formula; space group; system; functional; remark; result; measured
F₅NiOV; Pc; -; r2SCAN+U+rVV10; -; energy of formation -2.54 eV per atom; -
Fe₂S₄Sr; I4/m; -; r2SCAN; -; net moment 0.00 μB per atom; -
U4ZrTi; Pmmm; -; PBE; -; energy of formation 0.03 eV per atom; -
AuBr₆CuNa₂; P1; -; r2SCAN+rVV10; -; energy of formation -0.83 eV per atom; -
P₂PbS₆Sr; P2₁; -; HSE06; -; calculated band gap 3.53 eV; -
NaFeAs; P4/nmm; -; r2SCAN linear response, Monte Carlo; -; Néel temperature by linear response 166 K; Néel temperature = 40 K (approximate)
BaF₂Ni; Fm-3m; treated as non-magnetic; PBE; -; energy of formation -1.65 eV per atom; -
FLiNi₄O₄; C2/m; -; r2SCAN+U; -; "density 5.93 g/cm³; energy above competing phases 64 meV/atom"; -
F₄KMn; P-1; -; r2SCAN+rVV10; the magnetic order is undecided; net moment 0.00 μB per atom; -
Co2V2O7; C2/m; -; r2SCAN+U; -; "density 4.37 g/cm³; energy above competing phases 182 meV/atom"; -
GaGe₂Lu₂; P4/mbm; -; r2SCAN; -; energy of formation -0.68 eV per atom; -
C₂HoMn; Amm2; -; r2SCAN; 4f moments left out; "largest atomic moment 2.48 μB; magnetisation 0.58 T; size of the spin polarisation at Fermi level 25 %; lead of parallel spins over the best other order 21 meV per magnetic atom"; -
GaNd₂Zn; Amm2; -; r2SCAN; -; density 6.83 g/cm³; -
LaNiC2; Cmcm; -; r2SCAN; -; "density 6.64 g/cm³; cohesive energy 6.30 eV/atom; states at Fermi level 0.46 per eV per atom"; -
Cs₂P₂Si; Ibam; -; r2SCAN; -; energy of formation -0.62 eV per atom; -
Cu3(TeO3)2F2; C2/m; -; r2SCAN+D4; -; calculated least direct gap 1.12 eV; -